DFT (LDA) predicts that Cu₂SnTe₃ (space group P2₁/m) has a D(E) averaged from about 0.4 eV below to about 0.4 eV above EF of 0.493 states/eV per atom.
DFT-PBEsol gives IrCo5Ni (space group Cmcm) a D(E) averaged from about 0.4 eV below to about 0.4 eV above EF of 1.268 states/eV per atom, a near-EF spin polarization of -33.68 %, a largest local magnetic moment (spin contribution) of 1.668 μ_B and a total energy with respect to the I4mm-ordered phase of -23.95 meV/atom.
optPBE-vdW predicts that Nb₂CoIrNi₈ (space group P4̄m2) has a D(E) averaged from about 0.4 eV below to about 0.4 eV above EF of 1.049 states/eV per atom, a near-EF spin polarization of -24.88 % and a largest local magnetic moment (spin contribution) of 1.426 μ_B.
DFT-PBEsol gives Zr₅CdPb₃ (space group P6₃/mcm) (ε_biax = +1% in the (0001) plane, all other strains zero) a D(E) averaged from about 0.4 eV below to about 0.4 eV above EF of 0.769 states/eV per atom, a strain-induced change in total energy of 3.218 meV/atom and a mean in-plane normal stress in the tension-positive convention of 2.676 GPa.
rev-vdW-DF2 predicts that SnPt₂MoSe₈ (space group P2/m) has a D(E) averaged from about 0.4 eV below to about 0.4 eV above EF of 0.423 states/eV per atom.
DFT (r2SCAN) gives Nb4WCr3N4 (space group Amm2) (-0.5% uniaxial strain along [100]) a D(E) averaged from about 0.4 eV below to about 0.4 eV above EF of 0.347 states/eV per atom, a strain-induced change in total energy of 0.428 meV/atom and a uniaxial tensile stress (negative in compression) of -2.401 GPa.
r²SCAN+D3(BJ) gives Sn5SSe5Te4 (space group P3m1) (+2% biaxial strain in the (0001) plane, other dimensions held) a D(E) averaged from about 0.4 eV below to about 0.4 eV above EF of 0.218 states/eV per atom, a strain-induced change in total energy of 7.442 meV/atom and a mean in-plane normal stress in the tension-positive convention of 2.112 GPa.
OFR2 predicts that PtFe₆Ni₇ (space group P4/mmm) (at 1.5 GPa) has a D(E) averaged from about 0.4 eV below to about 0.4 eV above EF of 0.809 states/eV per atom, a near-EF spin polarization of -48.29 % and a largest local magnetic moment (spin contribution) of 2.777 μ_B.